We ran HSE on Ag₃SiTe₄(100) (I4̄2m) (slab thickness = 12.3 Å) (remark: doubtful: it includes the strain energy of another functional's geometry) and found that its E_surf is 0.22 J/m2.
When a neutral selenium-site vacancy (V_{Se}) (4-fold site) in a sheet of AgBSe₂ (32 atoms per supercell, pure elements as reference) is calculated with HSE (remark: doubtful: it includes the strain energy of another functional's geometry), the E_f is 2.12 eV.